First-principles data

Within transition-state theory on rev-vdW-DF2//r2SCAN+rVV10, (cyclopentadienyl)tris(dimethylamido)hafnium adsorbed on a full inhibitor layer of octylphosphonic acid (bound by OctPO3H2 + OH* → PC8H17O3* + H* + H2O; 5.0 per nm²), less one molecule per cell, on amorphous HfO<sub>2</sub> with 6.7 OH/nm² (lateral cell area: 1.19 nm²) (remark: not checked against measurements; one patch of a glass that a learned potential made; the reference layer relaxed to a lower form; with estimated vibrations) is found to have a log10 of the rate coefficient for molecular desorption in s⁻¹ at 150 °C of 11.8. Triisobutylaluminium adsorbed on a full inhibitor layer of (dimethylamino)trimethylsilane (bound by SiMe3(NMe2) → SiC5H14N* + ½ H2; 2.0 per nm²) on bare W(110) slab (lateral cell area: 1.48 nm²) was studied in transition-state theory on rev-vdW-DF2//r2SCAN+rVV10 (remark: not checked against measurements; with estimated vibrations), where its log10 of the rate coefficient for molecular desorption in s⁻¹ at 150 °C equals 12.1. Within transition-state theory on HSE06-D3(BJ)//r2SCAN+rVV10, tetrakis(dimethylamido)hafnium adsorbed on a full inhibitor layer of ethanol (bound by EtOH + OH* → C2H5O* + H2O; 5.7 per nm²), less one molecule per cell, on wurtzite CoO(0001) with 5.7 bridging OH per nm² (a model of cobalt's native oxide) (1.40 nm² cell) (remark: not checked against measurements; with estimated vibrations) is found to have a log10 of the rate coefficient for molecular desorption in s⁻¹ at 150 °C of 11.8. Bis(ethylcyclopentadienyl)ruthenium adsorbed on a full inhibitor layer of acetone (bound by acetone → C3H5O* + ½ H2; 3.4 per nm²) on clean TiN (100) facet (lateral cell area: 1.78 nm²) was studied in transition-state theory on rev-vdW-DF2//r2SCAN+rVV10 (remark: not checked against measurements; with estimated vibrations), where its log10 of the rate coefficient for molecular desorption in s⁻¹ at 150 °C equals 12.3. Tricarbonyl(1,3-cyclohexadiene)ruthenium adsorbed on a full inhibitor layer of 3-hexyne (bound by hexyne → C6H9* + ½ H2; 2.7 per nm²) on bare Cu(111) slab (lateral cell area: 1.48 nm²) was studied in transition-state theory on optB88-vdW//r2SCAN+rVV10 (remark: not checked against measurements; with estimated vibrations), where its log10 of the rate coefficient for molecular desorption in s⁻¹ at 150 °C equals 11.6 and its log10 of the rate coefficient for molecular desorption in s⁻¹ at 250 °C equals 12.9. Within transition-state theory on optB88-vdW//r2SCAN+rVV10, tricarbonyl(trimethylenemethane)ruthenium adsorbed on a full inhibitor layer of butanal (bound by butanal → C4H7O* + ½ H2; 5.4 per nm²) on bare Pt(111) slab (lateral cell area: 1.67 nm²) (remark: not checked against measurements; the reference layer relaxed to a lower form; with estimated vibrations) is found to have a log10 of the rate coefficient for molecular desorption in s⁻¹ at 150 °C of 12.6. Within transition-state theory on ωB97M-V//r2SCAN+rVV10, H2 adsorbed on a-Ta<sub>2</sub>O<sub>5</sub>, 4.7 OH·nm⁻², with O-Ru(C<sub>5</sub>H<sub>5</sub>)(CO)<sub>2</sub>* from CpRu(CO)2Et (O-H* + RuCpEt(CO)2 → O-Ru(C<sub>5</sub>H<sub>5</sub>)(CO)<sub>2</sub>* + C<sub>2</sub>H<sub>6</sub>) (lateral cell area: 1.27 nm²) (remark: not checked against measurements; one patch of a glass that a learned potential made; the slab has a lower form) is found to have a log10 of the rate coefficient for molecular desorption in s⁻¹ at 250 °C of 13.0, a log10 of the rate coefficient for molecular desorption in s⁻¹ at 350 °C of 13.0 and a log10 of the rate coefficient for molecular desorption in s⁻¹ at 450 °C of 13.0. Within transition-state theory on rev-vdW-DF2//r2SCAN+rVV10, H2 adsorbed on AlN(0001), with NH2 on three in four of the top Al atoms and NH3 on the rest, carrying the product of N-H* + MoO2Br2 → N-MoO2Br* + HBr (1.00 nm² cell) (remark: not checked against measurements; the polar slab has an unscreened field; the precursor's own reaction is doubtful) is found to have a log10 of the rate coefficient for molecular desorption in s⁻¹ at 150 °C of 12.7, a log10 of the rate coefficient for molecular desorption in s⁻¹ at 250 °C of 12.7, a log10 of the rate coefficient for molecular desorption in s⁻¹ at 350 °C of 12.7 and a log10 of the rate coefficient for molecular desorption in s⁻¹ at 450 °C of 12.7. Within transition-state theory on rev-vdW-DF2//r2SCAN+rVV10, H2 adsorbed on Si(100)-(2×1), with one H on each dimer atom, carrying the product of Si-H* + MoCp2H2 → Si-MoH2(C5H5)* + CpH (lateral cell area: 1.18 nm²) (remark: not checked against measurements; the precursor's own reaction is doubtful) is found to have a log10 of the rate coefficient for molecular desorption in s⁻¹ at 150 °C of 11.6, a log10 of the rate coefficient for molecular desorption in s⁻¹ at 250 °C of 11.6, a log10 of the rate coefficient for molecular desorption in s⁻¹ at 350 °C of 11.5 and a log10 of the rate coefficient for molecular desorption in s⁻¹ at 450 °C of 11.4. Bis(N,N'-diisopropylacetamidinato)cobalt adsorbed on a full inhibitor layer of (dimethylamino)trimethylsilane (bound by SiMe3(NMe2) + H* → SiC3H9* + C2H7N; 0.7 per nm²) on methylated amorphous SiO2 (a model of SiOCH), with 2.8 Si-CH3 and 1.4 OH per nm² (1.45 nm² cell) was studied in transition-state theory on rev-vdW-DF2//r2SCAN+rVV10 (remark: not checked against measurements; one patch of a glass that a learned potential made; the slab may have a lower form; with estimated vibrations), where its log10 of the rate coefficient for molecular desorption in s⁻¹ at 150 °C equals 12.5. Within transition-state theory on r2SCAN+rVV10, H2 adsorbed on hydroxylated monoclinic ZrO2(-111), with 4.5 bridging OH per nm², carrying the product of O-H* + MoCp2H2 → O-MoH2(C5H5)* + CpH (lateral cell area: 1.33 nm²) (remark: not checked against measurements) is found to have a log10 of the rate coefficient for molecular desorption in s⁻¹ at 150 °C of 12.9 and a log10 of the rate coefficient for molecular desorption in s⁻¹ at 450 °C of 13.2. Bis(acetylacetonato)dicarbonylruthenium adsorbed on a full inhibitor layer of butanethiol (bound by BuSH → C4H9S* + ½ H2; 5.7 per nm²), less one molecule per cell, on bare Ru(0001) slab (lateral cell area: 1.57 nm²) was studied in transition-state theory on rev-vdW-DF2//r2SCAN+rVV10 (remark: not checked against measurements; with estimated vibrations), where its log10 of the rate coefficient for molecular desorption in s⁻¹ at 150 °C equals 12.0. Within transition-state theory on rev-vdW-DF2//r2SCAN+rVV10, MoO2Cl2 adsorbed on a full inhibitor layer of octylphosphonic acid (bound by OctPO3H2 → PC8H18O3* + ½ H2; 5.9 per nm²) on bare Mo(110) slab (lateral cell area: 1.54 nm²) (remark: not checked against measurements; with estimated vibrations) is found to have a log10 of the rate coefficient for molecular desorption in s⁻¹ at 250 °C of 12.8. (cyclopentadienyl)tris(dimethylamido)hafnium adsorbed on Si<sub>0.5</sub>Ge<sub>0.5</sub>(100)-(2×1) with the dangling bond of each dimer atom saturated by one H (lateral cell area: 1.22 nm²) was studied in transition-state theory on r2SCAN+rVV10 (remark: not checked against measurements; one random arrangement of the alloy), where its log10 of the rate coefficient for molecular desorption in s⁻¹ at 150 °C equals 12.1. Tricarbonyl(trimethylenemethane)ruthenium adsorbed on a full inhibitor layer of aniline (bound by aniline + OH* → C6H6N* + H2O; 4.3 per nm²) on amorphous InGaZnO4 with 6.9 OH per nm² (1.16 nm² cell) was studied in transition-state theory on HSE06-D3(BJ)//r2SCAN+rVV10 (remark: not checked against measurements; one patch of a glass that a learned potential made; the slab has a lower form; with estimated vibrations), where its log10 of the rate coefficient for molecular desorption in s⁻¹ at 150 °C equals 12.3. Within transition-state theory on ωB97M-V//r2SCAN+rVV10, AsH3 adsorbed on H-capped germanium (100)-(2×1) surface, one H on each atom of the dimers (lateral cell area: 1.28 nm²) (remark: not checked against measurements) is found to have a log10 of the rate coefficient for molecular desorption in s⁻¹ at 150 °C of 12.1, a log10 of the rate coefficient for molecular desorption in s⁻¹ at 250 °C of 12.5, a log10 of the rate coefficient for molecular desorption in s⁻¹ at 350 °C of 12.8 and a log10 of the rate coefficient for molecular desorption in s⁻¹ at 450 °C of 13.0. Within transition-state theory on optB88-vdW//r2SCAN+rVV10, tetrakis(dimethylamido)hafnium adsorbed on a full inhibitor layer of benzoic acid (bound by PhCOOH + NH2* → C7H5O2* + NH3; 4.3 per nm²), less one molecule per cell, on non-crystalline Si<sub>3</sub>N<sub>4</sub> with 4.3 surface NH<sub>2</sub> and 4.3 surface NH per square nanometer (lateral cell area: 1.16 nm²) (remark: not checked against measurements; one patch of a glass that a learned potential made; the slab has a lower form; with estimated vibrations) is found to have a log10 of the rate coefficient for molecular desorption in s⁻¹ at 150 °C of 8.4, a log10 of the rate coefficient for molecular desorption in s⁻¹ at 250 °C of 10.5 and a log10 of the rate coefficient for molecular desorption in s⁻¹ at 350 °C of 11.9. Within transition-state theory on ωB97M-V//r2SCAN+rVV10, H2 adsorbed on amorphous TiO<sub>2</sub> surface of 4.1 OH/nm² carrying the O-MoOCl<sub>3</sub>* product of the MoOCl<sub>4</sub> step O-H* + MoOCl<sub>4</sub> → O-MoOCl<sub>3</sub>* + HCl (lateral cell area: 1.46 nm²) (remark: not checked against measurements; one patch of a glass that a learned potential made) is found to have a log10 of the rate coefficient for molecular desorption in s⁻¹ at 150 °C of 12.6, a log10 of the rate coefficient for molecular desorption in s⁻¹ at 250 °C of 12.6, a log10 of the rate coefficient for molecular desorption in s⁻¹ at 350 °C of 12.6 and a log10 of the rate coefficient for molecular desorption in s⁻¹ at 450 °C of 12.5. Within transition-state theory on r2SCAN+rVV10, H2 adsorbed on amorphous WO3 with 4.1 OH per nm² (a model of tungsten's native oxide), carrying the product of O-H* + Ru(acac)3 → O-Ru(acac)2* + Hacac (1.46 nm² cell) (remark: not checked against measurements; one patch of a glass that a learned potential made; the precursor's own reaction is doubtful) is found to have a log10 of the rate coefficient for molecular desorption in s⁻¹ at 450 °C of 13.2. Within transition-state theory on optB88-vdW//r2SCAN+rVV10, H2 adsorbed on Cu2O(100) with 5.6 bridging OH per nm² (a model of copper's native oxide), carrying the product of Mo(C6H6)2 → C12H11Mo* + H* (by C-H scission) (1.43 nm² cell) (remark: not checked against measurements; the precursor's own reaction is doubtful) is found to have a log10 of the rate coefficient for molecular desorption in s⁻¹ at 150 °C of 12.8, a log10 of the rate coefficient for molecular desorption in s⁻¹ at 250 °C of 12.9, a log10 of the rate coefficient for molecular desorption in s⁻¹ at 350 °C of 12.9 and a log10 of the rate coefficient for molecular desorption in s⁻¹ at 450 °C of 12.9. Within transition-state theory on HSE06-D3(BJ)//r2SCAN+rVV10, H2 adsorbed on amorphous Al<sub>2</sub>O<sub>3</sub> with adsorbed O-Mo(PhEt)(PhEt·H)* (OH density 7.2 per nm²) from the addition of bis(ethylbenzene)molybdenum to O-H* with no gas-phase byproduct (lateral cell area: 2.22 nm²) (remark: not checked against measurements; one patch of a glass that a learned potential made; the slab has a lower form) is found to have a log10 of the rate coefficient for molecular desorption in s⁻¹ at 150 °C of 12.5, a log10 of the rate coefficient for molecular desorption in s⁻¹ at 250 °C of 12.5, a log10 of the rate coefficient for molecular desorption in s⁻¹ at 350 °C of 12.5 and a log10 of the rate coefficient for molecular desorption in s⁻¹ at 450 °C of 12.5. Tetrakis(dimethylamido)hafnium adsorbed on a full inhibitor layer of aniline (bound by aniline + OH* → C6H6N* + H2O; 3.3 per nm²) on hydroxylated (0001) face of hexagonal La<sub>2</sub>O<sub>3</sub> at an areal OH density of 10.0 nm⁻² (lateral cell area: 1.20 nm²) was studied in transition-state theory on rev-vdW-DF2//r2SCAN+rVV10 (remark: not checked against measurements; the slab has a lower form; the surface has many forms, and lower ones may exist; with estimated vibrations), where its log10 of the rate coefficient for molecular desorption in s⁻¹ at 150 °C equals 12.5. Methoxo(methyl)bis(methylcyclopentadienyl)hafnium adsorbed on 4H-SiC(0001) slab with every top-layer silicon atom terminated by one hydrogen atom (lateral cell area: 0.98 nm²) was studied in transition-state theory on rev-vdW-DF2//r2SCAN+rVV10 (remark: not checked against measurements; on the hexagonally stacked one of this polytype's two terraces), where its log10 of the rate coefficient for molecular desorption in s⁻¹ at 150 °C equals 12.1. Within transition-state theory on optB88-vdW//r2SCAN+rVV10, tricarbonyl(trimethylenemethane)ruthenium adsorbed on a full inhibitor layer of (dimethylamino)trimethylsilane (bound by SiMe3(NMe2) → SiC5H14N* + H*; 2.7 per nm²) on unpassivated (111)-oriented CoSi<sub>2</sub> with a terminal Si-Co-Si trilayer (lateral cell area: 1.10 nm²) (remark: not checked against measurements; with estimated vibrations) is found to have a log10 of the rate coefficient for molecular desorption in s⁻¹ at 150 °C of 11.0, a log10 of the rate coefficient for molecular desorption in s⁻¹ at 250 °C of 12.2 and a log10 of the rate coefficient for molecular desorption in s⁻¹ at 350 °C of 13.1.